First-principles data

At the HSE06 level, a Si dangling bond (backed by two O and one Si) near the interface of SiO2 on Si0.75Ge0.25(110) strained to Si (1.4 Å into the amorphous SiO2 from interface 1, total charge +1, reaction: Si-H → bare Si + H in a nearby bond) (remark: one path at one site in one model; this method missed its lab check) shows a reverse reaction barrier of 0.49 eV.

At the PBEsol level, a single Rh adatom on one layer of pseudomorphic Ir on Rh(111) (remark: the added element's arrangement is assumed) shows a minimum adatom–Ir distance at the TS of the lowest-barrier hop of 2.41 angstrom, a Δz from the clean surface's topmost atom, at the saddle point of the hop with the lowest activation energy of 1.96 angstrom, a QTAIM (Bader) charge at the saddle point of the lowest-barrier hop of 0.10 e and an abs(μ_spin) on the adatom (Hirshfeld, easiest-hop saddle) of 0.00 μB.

According to HSE06, an unsaturated bond on a Si atom bonded to three other Si atoms, close to the interface of HfSiO4 on Si(001) (0.5 Å into the Si from interface 2, the lower (001) face of Si against HfSiO4, total charge 0, reaction: Si• + H2 → Si-H + H) (remark: one path at one site in one model; the released atom ends up bonded, not free; an end point may not be fully relaxed; more than one step, with one saddle converged; this method missed its lab check) has a forward activation energy of 1.05 eV.

At the r2SCAN+rVV10 level, Ga0.75Sc0.25N (wurtzite), In content 4.17% of cation sites (0 GPa, Ga34Sc12In2N48 quasirandom supercell, single configuration, one polar domain) (remark: this method missed its lab check) shows a d33 of 9.2 pm/V, a d31 of -3.7 pm/V, a d15 of -3.6 pm/V and a thin-film piezoelectric coefficient d33,f along c, substrate-clamped of 5.77 pm/V.

According to r2SCAN+rVV10//rev-vdW-DF2, the reaction C6H6* → cyclo[CCHCHCHCHCH]* + H* on Mo/N-terminated β-Mo2N(001) (remark: not checked against measurements) has a reaction energy E_rxn, non-interacting separate adsorbates of 0.57 eV.

At the RPBE-D3//r2SCAN+rVV10 level, adsorbed COS on unpassivated Ge(100) with a p(2×2) buckled-dimer reconstruction (molecularly adsorbed at 0.78 per nm²) (remark: the same calculation in r2SCAN+rVV10 missed its lab check) shows an Ead (negative values indicate attraction to the surface) of -0.66 eV.

According to DD-RSH-CAM, Cr_Al in cubic aluminum antimonide (space group F-43m, No. 216) (remark: spin-orbit coupling matters here, and is left out; may be too deep; less sure for a partly filled d or f shell; this method missed its lab check) has an acceptor ionization energy (0/-1) of 0.42 eV and a (0/-1) thermodynamic transition level below the conduction band edge of 1.37 eV.

According to r2SCAN-D4//ωB97X-D3(BJ), the OH⁺ + As(OH)2 + 2e⁻ fragmentation channel of gas-phase As(OH)3 under electron impact (remark: not checked against measurements) has a thermochemical reaction threshold ΔE(0 K) of 16.78 eV.

At the r2SCAN + transition-state theory level, V_O in amorphous In-Ga-Zn-O (In:Ga:Zn = 2:1:3 at. ratio) (N = 162 atoms, sample 7) (remark: a learned potential made the glass; not checked against measurements) shows a log₁₀ Dq (cm² s⁻¹), q = +2, at 100 °C of -20.4, a log₁₀ Dq (cm² s⁻¹), q = +2, at 200 °C of -16.2, a log₁₀ Dq (cm² s⁻¹), q = +2, at 300 °C of -13.4 and a log₁₀ Dq (cm² s⁻¹), q = +2, at 400 °C of -11.4.

According to ωB97M-V/SMD//B3LYP-D4, the first transition state in the aqueous cleavage of the Si-H bond of SiH3-H by HF (3 further explicit waters, etchant at 1 mol/L, associative path; at this point: Si-F forms and 2 H transfers) has a WBI(Si–H_leaving) of 0.80, an intrinsic atomic orbital partial charge on the central silicon atom of 0.67 e, an IAO charge on the leaving H of -0.28 e and a WBI of the forming Si–F bond of 0.24.

According to r²SCAN, F_O in amorphous Ga-Zn oxide (Ga:Zn = 5:1) (charge -1, as a fluoride ion, with two electrons trapped near it, with F bonded to Ga at 1.90 Å, Ga at 2.12 Å) (remark: a learned potential made the glass) has a highest local vibrational mode frequency of the defect (harmonic, frozen host) of 403 cm^-1 and a Bader partial charge on that fluorine of -0.79 e.

According to LAK on r2SCAN geometries, an O atom (neighbours Ga at 1.91 Å (which has 4 O), Zn at 1.94 Å (3 O), Zn at 2.02 Å (3 O), Zn at 2.21 Å (6 O); 3.03 Å from the defect) at an O vacancy (charge 0; the missing O was bonded to 1 In, 1 Ga and 2 Zn; nearest metals Ga at 1.5 Å, In at 1.9 Å, Zn at 2.2 Å, Zn at 2.5 Å and In at 3.5 Å) in a-InGaZnO4 (cooling rate 270 K/ps) (remark: such values missed their lab check; a learned potential made the glass; the sign means little, as η is near 1) has a ¹⁷O QCC (C_Q) of 2.55 MHz and an asymmetry parameter η of the electric field gradient tensor of 0.95.

At the dielectric-dependent range-separated hybrid r2SCAN level, an adatom of Sn on free-standing monolayer SnO (remark: such values missed their lab check) shows a (+1/0) thermodynamic transition level above the valence band edge of 2.67 eV, a donor ionization energy (+1/0) of 2.95 eV, a vacuum-aligned ε(+1/0) of -4.38 eV, an acceptor ionization energy (0/-1) of 3.72 eV, a (0/-1) thermodynamic transition level below the conduction band edge of 1.90 eV and a vacuum-aligned ε(0/-1) of -3.34 eV.

According to B2GP-PLYP-D3(BJ)//ωB97X-D3(BJ), dissociative electron ionisation of an isolated CH3OO molecule into O2⁺, neutral CH3 and 2 outgoing electrons (parent molecule: methylperoxyl radical) (remark: not checked against measurements) has a thermochemical reaction threshold ΔE(0 K) of 13.33 eV.

According to r2SCAN+rVV10//rev-vdW-DF2, hexagonal Al5W (space group P6_322, No. 182) has a heat of formation of -0.2 eV atom⁻¹.

At the PBEsol level, the band of the bend of OH bonded to Si (the highest in wavenumber of 4 such; one mode per cell) at the reacting site before the step O-H* + SiMe2(NMe2)2 → O-SiMe(NMe2)2* + CH4 on amorphous SiO2 with 4.1 OH per nm² (1.5 nm² cell) (remark: such values missed their lab check in r2SCAN+rVV10; one small patch, and a learned potential made the glass) shows a harmonic frequency of 1176 cm^-1.

At the r2SCAN+rVV10 level, W(NtBu)2(NMe2)2 adsorbed on a free sheet of graphene (molecularly adsorbed at 0.77 per nm²) (remark: not checked against measurements) shows an Ead (negative values indicate attraction to the surface) of -0.81 eV.

According to r2SCAN+rVV10, the reaction imidazole → C3H3N2* + H* (by C-H scission) on clean Cu(111) surface (A = 0.88 nm² per cell) has a dTS(C–H) of the bond cleaved in the reaction of 1.51 angstrom, a lower bound on the imaginary frequency of the transition state of 1086 cm^-1 and a zero-point correction to the TS energy referenced to the separated reactants of -0.17 eV.

According to RPBE//r2SCAN+rVV10, the reaction NH3(g) → N(surface) + 3/2 H2(g) on bare Ru(0001) following nitrogen adsorption, 5.3 × 10¹⁴ cm⁻² N added (surface area of 0.76 nm² per cell) (remark: r2SCAN+rVV10 missed its lab check) has a coverage-averaged reaction energy, 0 → this coverage of 0.35 eV.

At the RPBE level, a vacancy of Co in fluorite-type CoSi2 (space group Fm-3m) (remark: not checked against measurements) shows a defect relaxation volume of -4.8 Å³, a biaxial strain coefficient of the formation energy, (001) plane, tensile strain positive of 39 meV/% and a dE_f/dε (uniaxial stress ∥ [100], tensile ε > 0) of 12 meV/%.

According to r2SCAN+rVV10, a slab model of the orthorhombic Pca21 Hf0.5Zr0.5O2 (111) surface (free-standing, 5 cation layers) (P ∥ c, alt. Hf/Zr planes, O swapped for 2 F on both sides, 2× per side per 45 Å²) (remark: not checked against measurements; includes the effect of the field from its faces' net charge) has an excess normal force per unit width per face along the 7.14 Å cell edge (positive in tension) of 1.10 N/m, an excess in-plane normal force per unit width per face perpendicular to the 7.14 Å cell edge (positive in tension) of 1.68 N/m and an absolute off-diagonal in-plane component of the excess stress tensor per face, with one axis along the 7.14 Å cell edge of 0.72 N/m.

According to r2SCAN+rVV10, bare Mo(110) following nitrogen adsorption, 1.2 × 10¹⁴ cm⁻² N added (surface area of 0.84 nm² per cell) (remark: from a provisional projection) has a pre-modification mean ICOHP of the Mo-Mo back bonds that survive, at surface Mo that becomes bonded to 1 added N of -2.27 eV and an average back-bond ICOHP to Mo after surface modification (unbroken bonds, surface Mo with 1 added N) of -1.98 eV.

At the harmonic transition-state theory on RPBE//rev-vdW-DF2 level, the reaction CH2CHCCH* + O* → CHCHCCH* + OH* on Ir(211) shows a log10 of the forward rate constant in s⁻¹ at 200 °C, per site at unit coverages of -2.4, a log10 of the forward rate constant in s⁻¹ at 300 °C, per site at unit coverages of 0.3, a log10 of the forward rate constant in s⁻¹ at 400 °C, per site at unit coverages of 2.3 and a base-10 logarithm of the per-site reverse rate constant in s⁻¹ at 300 °C and unit coverages of 2.2.

At the r²SCAN level, antipolar orthorhombic (Pbca) HfO2 with Mg on 3.12% of the cation sites and compensating vacancies on 1.56% of the O sites (clamped to the polar phase's (111) plane at -1% biaxial strain, in its own lowest orientation, one quasi-random Hf31MgO63 cell) (remark: not checked against measurements) shows a calculated band gap (counting any defect levels) of 4.4 eV.

At the RPBE//r2SCAN+rVV10 level, the reaction Sn(hfac)* + F* + Hhfac(g) → Sn(hfac)2* + HF(g) at a top Sn atom (originally bonded to 5 O and 1 F) on fluorinated rutile SnO2(110), with 9.3 F per nm² (1.29 nm² cell) (remark: not checked against measurements; a state may be metastable; crowded by its periodic images; sensitive to the slab's thickness) shows a ΔE_rxn for the ligand-uptake step of 1.44 eV.

According to r2SCAN+rVV10, the band of the wag of H bonded to two Si (mixed with the rock of SiH2 bonded to Ge and Si; wag of SiH2 bonded to Si; one mode per cell) at the reacting site after the step Si2H6(g) → Si2H5* + H* (at the two atoms of one dimer (bare Si and bare Ge)) on bare Si(001) slab with the (2×1) reconstruction (in-plane cell area of 2.4 nm²) (remark: not checked against measurements; this method's intensities are noisy on Si and Ge, and weak ones by twofold or more; the product may have lower forms) has an infrared band strength per cell for out-of-plane polarisation of 2.3 km/mol.

At the r²SCAN level, a Ga atom (bonded to 4 O; 3.23 Å from the defect) at an O vacancy holding one H (charge -1; as H on metal; the missing O was bonded to 1 In, 1 Ga and 2 Zn; nearest metals Zn at 1.6 Å, In at 1.6 Å, Zn at 2.1 Å, Zn at 2.4 Å and Ga at 2.9 Å) in amorphous phase of In-Ga-Zn-O with 1:1:4 cation stoichiometry (remark: such values missed their lab check; a learned potential made the glass; it may ionize in a larger cell; metals trap two of the electrons, and in HSE06 such forms are almost never as stable as charge +1) shows a ⁷¹Ga NMR quadrupolar coupling parameter C_Q of -7.7 MHz and an asymmetry parameter η of the electric field gradient tensor of 0.53.

According to rev-vdW-DF2, CH2NCH adsorbed on Hf/N-terminated HfN(100) (remark: the program warned about an electronic state) has an adsorbate net charge from Bader charge analysis of -1.26 e, a work function change upon adsorption at one adsorbate per 1.03 nm² of 0.55 eV and a top harmonic vibrational frequency of the adsorbed species of 2949 cm^-1.

At the B2GP-PLYP-D3(BJ)//ωB97X-D3(BJ) level, the gas-phase DEA reaction RhF3 + e⁻ → RhF2⁻ + F (remark: not checked against measurements) shows a thermochemical reaction threshold ΔE(0 K) of -0.17 eV.

At the ωB97M-V//ωB97X-D3(BJ) level, gaseous Mo(EtCp)H2 (name: (ethylcyclopentadienyl)dihydridomolybdenum) shows a multiplicity of the electronic ground state of 4.

At the B2GP-PLYP-D3(BJ)//ωB97X-D3(BJ) level, NH2⁻ formation via Ru atom loss upon electron attachment to gas-phase Ru(NH2) (remark: not checked against measurements; an atom's spin-orbit lowering may be too small) shows a thermochemical reaction threshold ΔE(0 K) of 2.00 eV.

At the scalar-relativistic Hartree-Fock level, a neutral O atom interacting with a neutral Au atom in vacuum (lowest-energy state found, with respect to the isolated atoms) (remark: not checked against measurements) shows an interatomic potential energy U(r) at r = 1.1 Å of 38.75 eV, an interatomic potential energy U(r) at r = 1.2 Å of 23.13 eV, an interatomic potential energy U(r) at r = 1.3 Å of 13.55 eV, an interatomic potential energy U(r) at r = 1.4 Å of 7.775 eV, an interatomic potential energy U(r) at r = 1.5 Å of 4.317 eV and an interatomic potential energy U(r) at r = 1.6 Å of 2.247 eV.